Formula; Symmetry; System; Functional; Calculated band gap [eV]; measured
Ir2PtNi; I-4m2; +1.5% biaxial strain in the (001) plane; HSE06; 0.00; -
Hg3S2Se; P31m; -; HSE06; 0.23; -
Na2InBiIBr5; P1; -; DD-r2SCANH+SOC; 2.11; -
Rb4KH5; R-3m; -3% biaxial strain in the (0001) plane; HSE06; 3.86; -
alpha-La2W2O9; -; -; WC; 3.06; -
Hf4ZrS9Te; P3m1; -; HSE03; 0.00; -
Cu2GeSSe2; Cmc21; -1.2% biaxial strain in the (010) plane; r²SCAN; 0.38; -
RbAgC2; P4/mmm; -; AM05; 2.61; -
W2N; P63/mmc; +1.6% biaxial strain in the (0001) plane, other dimensions held; r²SCAN; 0.00; -
Cu2GaAl2; P-3m1; -; TM; 0.00; -
NiSiGe; F-43m; -; HISS; 0.00; -
2H-copper aluminum oxide; -; -1.2% biaxial strain in the (11-20) plane; WC; 2.10; -
Pd2InF8; C2/m; -1% uniaxial strain along [010]; PBEsol; 0.00; -
Ta2V; I4/mmm; -; HSE06; 0.00; -
SnZrF6; R-3; -; GW (G₀W₀@r2SCAN); 7.40; -
Nb4TeS; Imma; -; HSE12s; 0.00; -
CsGeSe3; P-1; -; DSH; 2.86; -
Mg2Zn4S3Te3; P3m1; -; PBEsol; 0.39; -
Ag4TiS4; I-42m; on the lattice of Ag4TiSe4; HSE06; 2.20; -
monoclinic Ga2S3; Cc; at 2 GPa; LDA; 1.70; Ga2S3 (Cc) at ambient pressure: band gap 3.2 eV
BeZn4Se5; I-4; -; HSE06; 2.88; -
InAl2As2Bi; Pm; on the lattice of InAl2As2Sb; PBEsol; 0.00; -
Mg2Zn3S2SeTe2; Cm; -; HSE06; 2.25; -
tin disulfide; I-42d; -; HSE06; 3.02; SnS2 (2H, P-3m1): band gap 2.2 eV (indirect)